DFT results

With PBEsol, we obtain for Zn-site Ga (GaZn) (site 3 of 3) in monoclinic ordered Mg0.5Zn0.5O in C2, No. 5 (1 in 9) a lattice constant a of 4.582 Å, a lattice constant b of 13.69 Å, a lattice constant c of 4.572 Å, a mean distance from the doped site to its 4 nearest neighbours of 1.892 Å and a change in volume per atom of 0.789 %.